{"formula": "La5AgS8", "sg": "I-4", "xc": "r2SCANh", "formation energy from the elements [eV atom⁻¹]": -2.30}
{"formula": "monoclinic Ir7Ru5", "sg": "No. 8", "xc": "r²SCAN", "formation energy from the elements [eV atom⁻¹]": -0.03}